Computed values

We ran r2SCAN with HSE06 band edges on interstitial Ni in HfO2 (Pca21) (in the growth that favours it most, with chemical potentials relative to the elements of 0 eV for Ni) (remark: a lower state may be missing; an unsure finite-size correction; not checked against measurements) and found that its energy of formation for net charge +4 with the electron chemical potential at the VBM is -4.19 eV.

When V_As in GaAs (total magnetic moment 1 μB for q = 0 and 0 μB for q = -1) is calculated with DD-r2SCAN (remark: one charge is never the lowest (negative U); from an extrapolated curve; such values missed their lab check), the reorganisation energy λ for q = 0, starting at the q = -1 equilibrium geometry is 0.49 eV.

When the gas-phase reaction CH3CH(CH3)NH2 → CH3CHNH2 + CH3 is calculated with r2SCAN-D4//PBE0-D3(BJ), the reaction enthalpy at 298 K is 307.8 kJ mol⁻¹.

We ran CCSD(T)//PBE0-D3(BJ) on the gas-phase reaction InCl2(StBu) → InCl2(SH) + Me2C=CH2 (remark: not checked against measurements) and found that its reaction enthalpy at 298 K is 79.1 kJ mol⁻¹.

When an O vacancy (charge +1; the missing O was bonded to 1 In, 2 Ga and 1 Zn; nearest metals Ga at 1.8 Å, Ga at 1.9 Å, In at 2.7 Å, Zn at 2.9 Å and Zn at 3.7 Å) in amorphous InGaZnO4 of low density (5.24 g/cm³) is calculated with r2SCAN (remark: not checked against measurements; a learned potential made the glass; this form is never the stable one in HSE06), the root-mean-square width of the entire electron spin resonance spectrum arising from indium, gallium and hydrogen hyperfine interactions is 73.1 mT, the standard deviation of the full EPR spectrum due to In, Ga and H hyperfine splittings excluding the largest-contributing nucleus is 11.7 mT and the participation ratio (PR) of the spin density as a fraction of a roughly 170-atom cell is 0.041.

We ran ωB97M-V//r2SCAN+rVV10 with a CCSD(T) cluster correction on the reaction O-H* + O-Sn(NMe2)3* → (O)2Sn(NMe2)2* + HNMe2 (later ligand exchange; following O-H* + Sn(NMe2)4 → O-Sn(NMe2)3* + HNMe2; the grafted Sn is bonded to one O of the surface) on amorphous SiO2 with an areal OH density of 4.1 groups/nm² (A = 1.45 nm² per surface cell) (remark: not checked against measurements; one patch of a glass that a learned potential made) and found that its reaction energy including product desorption is 0.45 eV, its surface reaction energy excluding product desorption is -0.45 eV and its desorption energy of the gas-phase product is 0.91 eV.

We ran HSE06 on B on Si's site next to interstitial H in Si2N2O (Cmc21) (charge -1, spin 1/2, about C1 symmetry, nucleus: N with 3 Si at 1.72 Å, 2.63 Å from the atom with the most spin) (remark: this charge is never the stable one) and found that its ¹⁴N isotropic hyperfine coupling constant is 4.56 MHz, its ¹⁴N dipolar HFCC A_dip (A∥ = A_iso + 2A_dip) is 1.57 MHz, its quadrupolar coupling constant C_Q for nitrogen-14 is -2.27 MHz, its EFG asymmetry (V_xx − V_yy)/V_zz is 0.07, its atomic spin population (Voronoi partitioning) is 0.025 electrons and its PAW-sphere s spin population of the atom is 0.002 electrons.

When interstitial Fe in BN (F-43m) (charge +2, no free-carrier scattering) is calculated with PBEsol (partly with r2SCAN force constants) + T-matrix and Boltzmann transport (remark: the same calculation in r2SCAN missed its lab check on dopants that give free carriers; the defect's scattering is probably a little low; from a small supercell, whose images affect the defect strongly; rough, as an atom is too loosely held to be harmonic), the lattice thermal conductivity (LTC) with 1 × 10^17 defects/cm^3 at room temperature is 861 W m-1 K-1, the phonon thermal conductivity at room temperature and a defect density of 1 × 10¹⁸ cm⁻³ is 808 W m-1 K-1, the lattice thermal conductivity at room temperature for a defect concentration of 1 × 10¹⁹ cm⁻³ is 547 W m-1 K-1 and the k_ph (300 K, defect conc. 1e20 cm⁻³) is 165 W m-1 K-1.

When the reaction Ti(C2H5)CpCl2* + H* → TiCpCl2* + C2H6* on Al-terminated γ-TiAl(110) is calculated with rev-vdW-DF2 (remark: this method puts whole depositions too far uphill), the ΔE_rxn (species adsorbed separately) is -0.76 eV.

We ran r2SCAN on r2SCAN+rVV10 geometries on reacted H2O2 (split into H2O (on Ir) and O (on Ir)) on bare Ir(111) (coverage 0.98 per nm²) (remark: other products may be lower) and found that its work function Φ of the adsorbate/substrate system is 5.03 eV.

When a Ga atom (bonded to 4 O at 1.80 to 1.91 Å) in amorphous gallium zinc oxide with an atomic Ga:Zn ratio of 1:1 (quenched structure 2, no defects) is calculated with HSE06 on r2SCAN geometries (remark: such values missed their lab check; a learned potential made the glass), the quadrupole interaction constant C_Q of the ⁷¹Ga nucleus is -22.3 MHz.

When an isolated neutral Lu–Hf atom pair (zero of energy at infinitely separated atoms, lowest electronic state obtained) is calculated with scalar-relativistic Hartree-Fock (remark: not checked against measurements; lacks spin-orbit coupling, which matters here), the E_int at R = 1.1 Å is 161.0 eV, the E_int at R = 1.2 Å is 102.6 eV, the E_int at R = 1.3 Å is 67.03 eV, the E_int at R = 1.4 Å is 44.28 eV, the E_int at R = 1.5 Å is 29.43 eV and the E_int at R = 1.6 Å is 19.76 eV.

We ran HSE06 on r2SCAN+rVV10 geometries on an α-phase In2Se3 monolayer (at +2% biaxial strain, in a form with sixfold metals and the middle anion centred (AbCaB), on the polar form's lattice) (remark: not checked against measurements) and found that its energy relative to the polar phase is 285.67 meV per 5-atom cell.

When the reaction CN* → C* + N* on Ru(10-11) is calculated with harmonic transition-state theory on RPBE//rev-vdW-DF2, the log10(k_1/s⁻¹), forward step, T = 200 °C is 0.0, the log10(k_1/s⁻¹), forward step, T = 300 °C is 2.3, the log10(k_1/s⁻¹), forward step, T = 400 °C is 3.9 and the log10 of the site-normalized backward rate constant in s⁻¹ at unit coverages, 300 °C is -4.9.

We ran harmonic transition-state theory on r2SCAN+rVV10//rev-vdW-DF2 on the dissociation of adsorbed CH3CH2CH3 into adsorbed CH3CH2CH2 and adsorbed H on the Si-terminated (021) surface of C49-TiSi2 (indexed with a < c < b) (remark: the same calculation in rev-vdW-DF2 missed its lab check on barriers) and found that its log10(k_1/s⁻¹), forward step, T = 200 °C is -2.5, its log10(k_1/s⁻¹), forward step, T = 300 °C is 0.0, its log10(k_1/s⁻¹), forward step, T = 400 °C is 1.8, its log10 of the site-normalized backward rate constant in s⁻¹ at unit coverages, 300 °C is -5.4 and its log10 of the reactive sticking probability at 300 °C is -12.7.

We ran rev-vdW-DF2 on gaseous CuC7H12N3 in the saturated vapor over solid Cu2(C7H12N3)2 (C7H12N3 has SMILES C1CN=C2[N-]CCCN2C1) (molecular solid crystallizing in P21/c, primitive cell containing 2 formula units) (remark: this method missed its lab check on differences between like compounds; melting and decomposition are ignored; this method overstates metal-organics' vapor pressures, on average over tenfold; a very soft mode may overstate the entropy and pressure; this functional's sublimation energies depend on the pseudopotentials) and found that its mole fraction in the saturated vapor at a total pressure of 1 Torr is 6.6e-14.

When 4H-SiC (space group P6₃mc) with 0.781% of the Si atoms replaced by P (3.8×10²⁰ cm⁻³) (charge-neutral periodic doping, quasicubic site bonded to 4 carbon atoms, cell fixed to the undoped r2SCAN lattice, dopant site symmetry 3m, no spin-orbit interaction) is calculated with TASK on r2SCAN geometries (remark: not checked against measurements; another form is close in energy, and other methods may prefer it), the zone-folding-corrected Fermi velocity ratio v_F(doped)/v_F(undoped band) is 1, the spectral weight of the band crossing E_F after unfolding is 89 %, the P character of the band at the Fermi surface is 2.2 % and the fraction of the band on the replaced host atom prior to doping, at the Fermi surface is 0.4 %.

When the band of the rock of SiH3 bonded to Ge (4 modes per cell) at the reacting site after the step Si2H6(g) → SiH3* + SiH3* (at the two atoms of one dimer (bare Ge and bare Ge)) on Si(001)-2×1 with adsorbed H on all spectator sites (in-plane cell area of 2.4 nm²) is calculated with r2SCAN+rVV10 (remark: the product may have lower forms), the intensity-weighted centroid of the harmonic frequencies is 511 cm^-1 and the harmonic frequency with H replaced by D is 382 cm^-1.

We ran r2SCAN on S_O in B-Ta2O5 (C2/c) (4e position, CN = 2 (Ta), average neighbour distance 1.91 Å) and found that its nearest-neighbour S–O distance, charge state +6 is 1.54 Å, its S off-site displacement, q = +6 is 2.02 Å, its nearest-neighbour S–Ta distance, charge state 0 is 2.32 Å and its S off-site displacement, q = 0 is 0.54 Å.

We ran harmonic transition-state theory on RPBE//rev-vdW-DF2 on the reaction Co(CH2CHCH)* → Co* + CH2CHCH* on Al/Co-terminated CoAl(110) (remark: the program warned about an electronic state) and found that its log10(k_1/s⁻¹), forward step, T = 200 °C is 9.0, its log10(k_1/s⁻¹), forward step, T = 300 °C is 9.6 and its log10(k_1/s⁻¹), forward step, T = 400 °C is 10.1.

When one Pt atom adsorbed on 2% biaxially tensile-strained free-standing pristine monolayer 1H-MoS2 is calculated with HSE06+rVV10 on r2SCAN+rVV10 geometries (remark: the same calculation in r2SCAN+rVV10 missed its lab check), the binding energy at the most stable site, relative to the free atom (positive = bound) is 3.02 eV and the saddle-point energy for passing through, measured from the free-atom limit is -0.37 eV.

When wurtzite AlN with Mg on 8.33% of the cation sites and Ti on 8.33% of the cation sites ((0001) film at -3% biaxial strain, one quasi-random Al40Mg4Ti4N48 cell, single domain) is calculated with r2SCAN+rVV10 (remark: not checked against measurements), the elastic stiffness coefficient c11 (Voigt notation) is 417 GPa, the elastic stiffness coefficient c12 (Voigt notation) is 182 GPa, the elastic stiffness coefficient c13 (Voigt notation) is 121 GPa, the elastic stiffness coefficient c33 (Voigt notation) is 399 GPa and the elastic stiffness coefficient c44 (Voigt notation) is 96 GPa.

We ran transition-state theory on r2SCAN+rVV10 on the reaction [C2H5O]* + Hf(NMe2)4 → NMe2* + [C2H5O]Hf(NMe2)3 (Hf(NMe2)4 = tetrakis(dimethylamido)hafnium) at a full inhibitor layer of ethanol (bound by EtOH + OH* → C2H5O* + H2O; 4.1 per nm²), less one molecule per cell, on amorphous TiO2 with 4.1 OH per nm² (1.46 nm² cell, gas at 10 Pa) (remark: not checked against measurements; a higher saddle may lie on the way; no saddle was found; one patch of a glass that a learned potential made; the products lie above the transition state; with estimated vibrations) and found that its log10 γ (γ = reaction probability per collision) at 250 °C is -1.1.

When Be2Nb3 (P4/mbm) ((100) surface orientation, in-plane transport direction orthogonal to [001], no grain boundaries, purely diffuse surface scattering) is calculated with r2SCAN + a Boltzmann size-effect model (remark: not checked against measurements; its bulk resistivity comes from a calculation that missed its lab check), the electrical resistivity as a 5 nm thin film at 295 K is 60.9 uOhm cm, the electrical resistivity as a 10 nm thin film at 295 K is 54.1 uOhm cm and the electrical resistivity as a 20 nm thin film at 295 K is 50.9 uOhm cm.